Computed values

Task: estimate the r²SCAN+rVV10 result for the etch step (*Ge)2(*GeF)SiF + HF(g) → (*Ge)2SiF2 + *GeHF (HF breaking the Si-Ge dimer bond) on (100)-(2×1) Si0.5Ge0.5 with one F on each dimer atom (Si site, starting bonds (Å): F 1.59, Ge 2.38, Ge 2.39, Ge 2.46, cell 1.22 nm²) (remark: one random arrangement of the alloy).
Answer: bond length of the newly formed Si–F bond in the product state 1.59 angstrom and bond length of the newly formed Ge–H bond in the product state 1.52 angstrom

Q: What does r²SCAN+rVV10 give for the etch step (*Ge)(*Si)(*SiF)SiF + HF(g) → (*Ge)(*SiF)SiF2 + *SiH (HF breaking the Si-Si back bond; Ge in place of one of the site's Si neighbours) on dimerized Si(100)-(2×1) with one terminal Si-F bond per dimer atom (simulation box with 1.18 nm² in-plane area)?
A: The d(Si–F) of the new bond in the product is 1.59 angstrom and the d(Si–H) of the new bond in the product is 1.48 angstrom.

Task: estimate the r²SCAN+rVV10 result for the etch step (*CH2)(*O)2SiF + HF(g) + H2O(g) → (*O)2SiF2 + *CH3 + H2O(g) (HF breaking the Si-C back bond, with H2O as the proton's relay; CH2 in place of one of the site's O neighbours) on α-cristobalite SiO2(101) with 4.9 single silanols per nm² (1.63 nm² cell).
Answer: bond length of the newly formed Si–F bond in the product state 1.58 angstrom and bond length of the newly formed C–H bond in the product state 1.08 angstrom

Task: estimate the r²SCAN+rVV10 result for the etch step (*N)3Si(NH2) + HF(g) + NH3(g) → (*N)3SiF + NH3(g) + NH3(g) (HF replacing NH2, with NH3 as the proton's relay) on amorphous Si3N4 with 4.3 NH2 and 4.3 NH per nm² (at the Si that starts bonded to N at 1.72, N at 1.75, N at 1.77 and N at 1.77 Å, whose 1.72 Å bond breaks, 1.16 nm² cell) (remark: its edge-sharing tetrahedra may be unusually reactive; one patch of a glass that a learned potential made; one site of one small amorphous model; the surface is metastable, as it has a lower form).
Answer: d(Si–F) of the new bond in the product 1.61 angstrom